{"compound": "BaY2TiO6", "space_group": "Pnma", "method": "DFT (r2SCAN)", "volume [Å³/atom]": 14.9}
{"compound": "Zr-Ta-Mn compound ZrTa₄Mn₅", "space_group": "R3̄m", "method": "DFT (r2SCAN)", "bulk modulus [GPa]": 231}
{"compound": "aluminum tungsten oxide (AlWO₅)", "space_group": "P2₁/c", "method": "r2SCAN+rVV10", "computed least direct gap [eV]": 0.71}
{"compound": "CsLi3TiS4", "space_group": "R3m", "method": "a learned potential, harmonic, on a structure that the potential relaxed and DFT didn't", "lowest optical phonon at Γ (negative if imaginary) by a learned potential [cm⁻¹]": 83, "highest phonon at Γ without the LO shift by a learned potential [cm⁻¹]": 489, "lowest phonon among the waves that double the cell (negative if imaginary) by a learned potential [cm⁻¹]": 21, "most imaginary phonon (negative, or 0 if there is none) by a learned potential [cm⁻¹]": 0, "top of the phonon spectrum by a learned potential [cm⁻¹]": 511, "mean phonon frequency by a learned potential [cm⁻¹]": 220}
{"compound": "ZrWMoO7", "space_group": "C2/m", "method": "r2SCAN+rVV10", "formation energy [eV/atom]": -2.43}
{"compound": "lanthanum cuprate (La₂CuO₄)", "space_group": "Cmce", "method": "DFT (r2SCAN)", "bulk modulus [GPa]": 135, "measured": "bulk modulus = 150 GPa (orthorhombic, powder, energy-dispersive synchrotron X-ray diffraction)"}
{"compound": "Th2Co2In", "space_group": "P4/mbm", "system": "(110) surface, no spin", "method": "DFT (r2SCAN)", "surface energy [J/m2]": 1.34}
{"compound": "copper iridium oxide (Cu₂IrO₄)", "space_group": "P1̄", "method": "DFT (r2SCAN)", "magnetic moment [μB/atom]": 0.14}